First-principles data

| Compound | Symmetry | System | Method | Remark | Result |
|---|---|---|---|---|---|
| MgYV2O6 | P21 | - | r²SCAN | - | largest local spin magnetic moment μ_spin 1.720 μB |
| MnO2Zn | Pmc21 | -3% biaxial strain in the (001) plane | PBE | - | largest local spin magnetic moment μ_spin 4.353 μB; strain energy Es 11.75 meV per atom; mean in-plane normal stress in the tension-positive convention -4.672 GPa |
| MnCl2 | P-3m1 | - | rev-vdW-DF2 | not the ground state | largest local spin magnetic moment μ_spin 4.435 μB |
| CuHI2V | P2/m | on the lattice of VCuI2F | LDA | - | largest local spin magnetic moment μ_spin 1.920 μB |